Calculated properties

## Ru adatom on Ir(110)
transition-state theory on PBEsol results
remark: the same calculation in r2SCAN+rVV10 missed its lab check on barriers; functionals disagree on its spin
jump rate per path in the next-easiest direction after the easiest at 25 °C: 2.2e-17 s⁻¹
jump rate per path in the next-easiest direction after the easiest at 100 °C: 1.3e-11 s⁻¹
jump rate per path in the next-easiest direction after the easiest at 250 °C: 5e-05 s⁻¹
jump rate per path in the next-easiest direction after the easiest at 400 °C: 0.23 s⁻¹

## Zn_1 on bare monoclinic ZrO2(-111)
transition-state theory on r²SCAN+rVV10 results
remark: this method missed its lab check on barriers; the prefactor is assumed, and may be tenfold off
jump rate per path in the next-easiest direction after the easiest at 25 °C: 2.4e+08 s⁻¹
jump rate per path in the next-easiest direction after the easiest at 100 °C: 2.3e+09 s⁻¹
jump rate per path in the next-easiest direction after the easiest at 250 °C: 3e+10 s⁻¹
jump rate per path in the next-easiest direction after the easiest at 400 °C: 1.3e+11 s⁻¹

## isolated Ir adatom on O-covered Mo(110) (0.5 ML O in threefold hollows, 2×1 structure)
transition-state theory on r²SCAN+rVV10 results
remark: this method missed its lab check on barriers; the adatom is metastable, as it's lower once it enters or rearranges the surface; the prefactor is assumed, and may be tenfold off
jump rate per path in the next-easiest direction after the easiest at 25 °C: 1.1e-16 s⁻¹
jump rate per path in the next-easiest direction after the easiest at 100 °C: 5.5e-11 s⁻¹
jump rate per path in the next-easiest direction after the easiest at 250 °C: 0.00016 s⁻¹
jump rate per path in the next-easiest direction after the easiest at 400 °C: 0.64 s⁻¹

## Ru adatom on Ag(110)
transition-state theory on r²SCAN+rVV10 results
remark: this method missed its lab check on barriers; the adatom is metastable, as it's lower once it enters or rearranges the surface
jump rate per path in the next-easiest direction after the easiest at 25 °C: 1e-15 s⁻¹
jump rate per path in the next-easiest direction after the easiest at 100 °C: 3.6e-10 s⁻¹
jump rate per path in the next-easiest direction after the easiest at 250 °C: 0.00076 s⁻¹
jump rate per path in the next-easiest direction after the easiest at 400 °C: 2.4 s⁻¹

## Pd adatom on Pt(110)
transition-state theory on PBEsol results
remark: the same calculation in r2SCAN+rVV10 missed its lab check on barriers
jump rate per path in the next-easiest direction after the easiest at 25 °C: 1e-13 s⁻¹
jump rate per path in the next-easiest direction after the easiest at 100 °C: 1.3e-08 s⁻¹
jump rate per path in the next-easiest direction after the easiest at 250 °C: 0.0088 s⁻¹
jump rate per path in the next-easiest direction after the easiest at 400 °C: 15 s⁻¹

## single Ir atom adsorbed on clean GaN(10-10)
transition-state theory on r²SCAN+rVV10 results
remark: this method missed its lab check on barriers; assumes that the spin changes freely along the path
jump rate per path in the next-easiest direction after the easiest at 25 °C: 1.4e-13 s⁻¹
jump rate per path in the next-easiest direction after the easiest at 100 °C: 1.8e-08 s⁻¹
jump rate per path in the next-easiest direction after the easiest at 250 °C: 0.012 s⁻¹
jump rate per path in the next-easiest direction after the easiest at 400 °C: 20 s⁻¹

## lone Au adatom on the bare (001) facet of tetragonal W2N (isotypic with β-Mo2N)
transition-state theory on rev-vdW-DF2 results
remark: the same calculation in r2SCAN+rVV10 missed its lab check on barriers; the surface is metastable, as it has a lower form
jump rate per path in the next-easiest direction after the easiest at 25 °C: 0.0073 s⁻¹
jump rate per path in the next-easiest direction after the easiest at 100 °C: 6.2 s⁻¹
jump rate per path in the next-easiest direction after the easiest at 250 °C: 13000 s⁻¹
jump rate per path in the next-easiest direction after the easiest at 400 °C: 950000 s⁻¹

## single Ru atom adsorbed on clean GaAs(110)
transition-state theory on PBEsol with r²SCAN+rVV10's prefactor results
remark: the same calculation in r2SCAN+rVV10 missed its lab check on barriers; it lies within the top layers, so is no ordinary adatom; functionals disagree on its spin
jump rate per path in the next-easiest direction after the easiest at 25 °C: 1.8e-29 s⁻¹
jump rate per path in the next-easiest direction after the easiest at 100 °C: 3.3e-21 s⁻¹
jump rate per path in the next-easiest direction after the easiest at 250 °C: 8.6e-12 s⁻¹
jump rate per path in the next-easiest direction after the easiest at 400 °C: 1.4e-06 s⁻¹

## single Ag atom adsorbed on the H-passivated Si(100)-2×1 surface with one H per dimer atom
transition-state theory on rev-vdW-DF2 with r²SCAN+rVV10's prefactor results
remark: the same calculation in r2SCAN+rVV10 missed its lab check on barriers; it lies within the top layers, so is no ordinary adatom
jump rate per path in the next-easiest direction after the easiest at 25 °C: 18 s⁻¹
jump rate per path in the next-easiest direction after the easiest at 100 °C: 2800 s⁻¹
jump rate per path in the next-easiest direction after the easiest at 250 °C: 880000 s⁻¹
jump rate per path in the next-easiest direction after the easiest at 400 °C: 2.2e+07 s⁻¹

## Co adatom on Cu(110)
transition-state theory on r²SCAN+rVV10 results
remark: this method missed its lab check on barriers
jump rate per path in the next-easiest direction after the easiest at 25 °C: 3.3e-13 s⁻¹
jump rate per path in the next-easiest direction after the easiest at 100 °C: 3.7e-08 s⁻¹
jump rate per path in the next-easiest direction after the easiest at 250 °C: 0.021 s⁻¹
jump rate per path in the next-easiest direction after the easiest at 400 °C: 32 s⁻¹

## Al self-adatom on Al(111) with 25 at.% Co in the outermost layer
transition-state theory on PBEsol results
remark: not checked against measurements; the search for paths was incomplete; a lower route may have been missed; the adatom is partly embedded, or the surface buckles under it; probably depends on the cell's size; the clean slab's structure differs between functionals; the added element's arrangement is assumed
jump rate per path in the next-easiest direction after the easiest at 25 °C: 1e-13 s⁻¹
jump rate per path in the next-easiest direction after the easiest at 100 °C: 1.6e-08 s⁻¹
jump rate per path in the next-easiest direction after the easiest at 250 °C: 0.013 s⁻¹
jump rate per path in the next-easiest direction after the easiest at 400 °C: 25 s⁻¹

## single Au adatom on bare α-quartz SiO2(0001), closed by siloxane bridges
transition-state theory on HSE06//r²SCAN+rVV10 results
remark: the same calculation in r2SCAN+rVV10 missed its lab check on barriers; the prefactor is assumed, and may be tenfold off; only a scale, as the barrier is under 3 kT
jump rate per path in the next-easiest direction after the easiest at 25 °C: 5.5e+12 s⁻¹
jump rate per path in the next-easiest direction after the easiest at 100 °C: 7.1e+12 s⁻¹
jump rate per path in the next-easiest direction after the easiest at 250 °C: 1e+13 s⁻¹
jump rate per path in the next-easiest direction after the easiest at 400 °C: 1.3e+13 s⁻¹

## a single Cu adatom on Rh(110)
transition-state theory on RPBE with PBEsol's prefactor results
remark: the same calculation in r2SCAN+rVV10 missed its lab check on barriers
jump rate per path in the next-easiest direction after the easiest at 25 °C: 3.1e-05 s⁻¹
jump rate per path in the next-easiest direction after the easiest at 100 °C: 0.082 s⁻¹
jump rate per path in the next-easiest direction after the easiest at 250 °C: 670 s⁻¹
jump rate per path in the next-easiest direction after the easiest at 400 °C: 98000 s⁻¹

## Ir adatom on W(100)
transition-state theory on RPBE with r²SCAN+rVV10's prefactor results
remark: the same calculation in r2SCAN+rVV10 missed its lab check on barriers
jump rate per path in the next-easiest direction after the easiest at 25 °C: 7.3e-09 s⁻¹
jump rate per path in the next-easiest direction after the easiest at 100 °C: 9.2e-05 s⁻¹
jump rate per path in the next-easiest direction after the easiest at 250 °C: 4.3 s⁻¹
jump rate per path in the next-easiest direction after the easiest at 400 °C: 1700 s⁻¹

## W adatom on Ru(10-10)
transition-state theory on r²SCAN+rVV10 with PBEsol's prefactor results
remark: this method missed its lab check on barriers; the slab's magnetism may be an artefact
jump rate per path in the next-easiest direction after the easiest at 25 °C: 1.8e-13 s⁻¹
jump rate per path in the next-easiest direction after the easiest at 100 °C: 1.8e-08 s⁻¹
jump rate per path in the next-easiest direction after the easiest at 250 °C: 0.0089 s⁻¹
jump rate per path in the next-easiest direction after the easiest at 400 °C: 13 s⁻¹

## isolated F atom on pristine Pnma-NiSi(010) (b < a, c)
transition-state theory on RPBE with r²SCAN+rVV10's prefactor results
remark: the same calculation in r2SCAN+rVV10 missed its lab check on barriers; probably depends on the cell's size; the thin slab distorts; the surface is metastable, as it has a lower form
jump rate per path in the next-easiest direction after the easiest at 25 °C: 9.1e-22 s⁻¹
jump rate per path in the next-easiest direction after the easiest at 100 °C: 5.8e-15 s⁻¹
jump rate per path in the next-easiest direction after the easiest at 250 °C: 3.4e-07 s⁻¹
jump rate per path in the next-easiest direction after the easiest at 400 °C: 0.0070 s⁻¹